Simulation summary

the reaction CH2N* → CH2* + N* on Al/Ir-terminated IrAl(110)
functional: rev-vdW-DF2
remark: this method missed its lab check
forward activation barrier from the adsorbed reactant: 2.08 eV

reaction Rh(acac)3* → Rh(CH3C(O)CHC(CH2)O)(acac)2* + H* on Rh(111) precovered with 5.1 O per nm², 1.57 nm² cell, acac: acetylacetonate
functional: r2SCAN+rVV10//rev-vdW-DF2
remark: the same calculation in rev-vdW-DF2 missed its lab check on clean surfaces' barriers; the slab's lower magnetic state isn't used
forward activation barrier from the adsorbed reactant: 0.29 eV
coverage-induced shift of the transition-state energy from its clean-surface value, both relative to the gas phase: 0.66 eV

Al(N(CH₃)₂)2(C5H5)* → Al(N(CH₃)₂)(C5H5)* + N(CH₃)₂* on RhAl(110) (Al/Rh termination)
functional: optB88-vdW//rev-vdW-DF2
remark: the same calculation in rev-vdW-DF2 missed its lab check
forward activation barrier from the adsorbed reactant: 0.55 eV
energy of the activated complex relative to the reactant in the gas phase: -2.16 eV

reaction Ti(N(CH3)2)(NH)* → Ti(N(CH3)2)* + NH* on N/Ti-terminated TiN(100)
functional: optB88-vdW//rev-vdW-DF2
remark: the same calculation in rev-vdW-DF2 missed its lab check; the saddle has no imaginary mode on a rigid slab
forward activation barrier from the adsorbed reactant: 2.62 eV

*BF₃ → *BF₂ + *F over Mo(110)
functional: r2SCAN+rVV10//rev-vdW-DF2
remark: the same calculation in rev-vdW-DF2 missed its lab check
forward activation barrier from the adsorbed reactant: 0.39 eV
energy of the activated complex relative to the reactant in the gas phase: -0.50 eV

the reaction SiH2N(CH3)2* → SiHN(CH3)2* + H* on Si-terminated TaSi2(10-12)
functional: r2SCAN+rVV10//rev-vdW-DF2
remark: the same calculation in rev-vdW-DF2 missed its lab check
forward activation barrier from the adsorbed reactant: 0.46 eV

bond scission in CNH₂* to give NH₂* and C* on a δ-Ni₂Si(100) slab terminated by Ni atoms (bulk cell with b < a < c)
functional: RPBE//rev-vdW-DF2
remark: the surface itself rearranges
forward activation barrier from the adsorbed reactant: 1.36 eV

the reaction Al(Me-amd)(C2H5)* → Al(Me-amd)* + C2H5* on Al/Co-terminated CoAl(110), Me-amd: N,N'-dimethylacetamidinate
functional: RPBE//rev-vdW-DF2
forward activation barrier from the adsorbed reactant: 0.01 eV

the reaction Ru(CH2CHCHCH2)* → Ru* + CH2CHCHCH2* on Ru(0001)
functional: rev-vdW-DF2
remark: this method missed its lab check
forward activation barrier from the adsorbed reactant: 0.42 eV

reaction cyclo[C(CH2CH3)(SiCl)CHCHCHCH]* → (EtCp)* + SiCl* on Ni/Si-terminated NiSi(010) (axes b < a < c)
functional: RPBE//rev-vdW-DF2
forward activation barrier from the adsorbed reactant: 0.75 eV

reaction Ti(cyclo[CCHCHCHCHCH])(C6H6)* → Ti(C6H6)* + cyclo[CCHCHCHCHCH]* on Al-terminated γ-TiAl(110)
functional: optB88-vdW//rev-vdW-DF2
remark: the same calculation in rev-vdW-DF2 missed its lab check; the program warned about an electronic state
forward activation barrier from the adsorbed reactant: 0.16 eV

Al(CH₃)Cl₂(ads) → Al(CH₃)Cl(ads) + Cl(ads) on Al-terminated θ-phase CuAl₂(001)
functional: optB88-vdW//rev-vdW-DF2
remark: the same calculation in rev-vdW-DF2 missed its lab check
forward activation barrier from the adsorbed reactant: 0.30 eV
energy of the activated complex relative to the reactant in the gas phase: -1.43 eV

reaction Ir(EtCp)(cod)* → Ir(cyclo[CCH2CH2CHCHCH2CH2CH])(EtCp)* + H* on Ir(111) precovered with 3.7 NH per nm², 1.61 nm² cell, cod: 1,5-cyclooctadiene
functional: rev-vdW-DF2
remark: this method missed its lab check on clean surfaces' barriers; the search may have missed a lower arrangement of the layer
forward activation barrier from the adsorbed reactant: 0.66 eV

reaction HBr* → Br* + H* on Si/Ti-terminated C54-TiSi2(131) (axes a < b < c)
functional: RPBE//rev-vdW-DF2
remark: the saddle is mainly another motion than the bond's breaking; the reactant is unbound in this method, so this means little
forward activation barrier from the adsorbed reactant: 0.01 eV

elementary step Mo(NH₃)Cl₃* → Mo(NH₃)Cl₂* + Cl* on β-Mo₂N(001) (Mo/N termination)
functional: optB88-vdW//rev-vdW-DF2
remark: the same calculation in rev-vdW-DF2 missed its lab check
forward activation barrier from the adsorbed reactant: 0.02 eV

the reaction SiFI* → SiI* + F* on Co/Si-terminated CoSi(100)
functional: r2SCAN+rVV10//rev-vdW-DF2
remark: the same calculation in rev-vdW-DF2 missed its lab check; the slab's lower magnetic state isn't used
forward activation barrier from the adsorbed reactant: 0.81 eV

SiH₃_ads → SiH₂_ads + H_ads on silicon-terminated NbSi₂(101̄2)
functional: rev-vdW-DF2
remark: this method missed its lab check
forward activation barrier from the adsorbed reactant: 0.15 eV

Al(CH₃)₂BrCl* → Al(CH₃)BrCl* + CH₃* on Al-terminated Al₃Ta(110)
functional: RPBE//rev-vdW-DF2
remark: only an estimate, as no saddle converged
forward activation barrier from the adsorbed reactant: 1.13 eV

MoO₂Cl(ads) → MoOCl(ads) + O(ads) on tetragonal MoSi₂(110) (Mo/Si termination)
functional: r2SCAN+rVV10//rev-vdW-DF2
remark: the same calculation in rev-vdW-DF2 missed its lab check
forward activation barrier from the adsorbed reactant: 0.18 eV

the reaction AlHBr2* → AlHBr* + Br* on W(110)
functional: optB88-vdW//rev-vdW-DF2
remark: the same calculation in rev-vdW-DF2 missed its lab check; the saddle is mainly another motion than the bond's breaking
forward activation barrier from the adsorbed reactant: 0.02 eV
energy of the activated complex relative to the reactant in the gas phase: -2.88 eV

NO(a) → N(a) + O(a) dissociation step on the Al-terminated Al₃Ti(110) facet
functional: optB88-vdW//rev-vdW-DF2
remark: the same calculation in rev-vdW-DF2 missed its lab check
forward activation barrier from the adsorbed reactant: 0.05 eV

elementary step CH₃C(O)NCH* + * → CH₃C(O)N* + CH* on Ni(111)
functional: optB88-vdW//rev-vdW-DF2
remark: the same calculation in rev-vdW-DF2 missed its lab check
forward activation barrier from the adsorbed reactant: 0.96 eV

the reaction CCCCC* → CCC* + C2* on Si-terminated Mo3Si(110)
functional: RPBE//rev-vdW-DF2
remark: the barrier may be far too high, as the path may not begin at the reactant's lowest pose
forward activation barrier from the adsorbed reactant: 1.51 eV

the reaction HCN* → CH* + N* on Si-terminated NiSi2(111)
functional: r2SCAN+rVV10//rev-vdW-DF2
remark: the same calculation in rev-vdW-DF2 missed its lab check; only an estimate, as no saddle converged
forward activation barrier from the adsorbed reactant: 2.38 eV
energy of the activated complex relative to the reactant in the gas phase: 1.50 eV